[optB88-vdW//r²SCAN+rVV10] clean (100) surface of TiN, tricarbonyl(trimethylenemethane)ruthenium adsorbed on a full inhibitor layer of methanesulfonic acid (bound by MeSO3H → CH3SO3* + ½ H2; 5.6 per nm²), less one molecule per cell,, surface cell area 1.78 nm² (remark: not checked against measurements; its electronic state is in doubt): non-dissociative adsorption energy (negative if bound) = -0.97 eV
[ωB97M-V//r²SCAN+rVV10] amorphous HfO₂ at an OH density of 6.7 per nm² with adsorbed Mo(cht)(CO)₂*, formed by loss of CO from Mo(cht)(CO)₃, reaction Mo(cht)(CO)2* + H2 → MoH(CO)2(cht·H)*, surface cell area 1.19 nm² (remark: not checked against measurements; a barrierless path may exist; a lower path may exist; one patch of a glass that a learned potential made; the precursor's own reaction is doubtful; the reference surface relaxed to a lower form; the saddle may be that of another motion; the surface rearranged as it relaxed): Ea from the adsorbed state = 1.68 eV, transition-state level, with the zero of energy at the separated reactants = 1.56 eV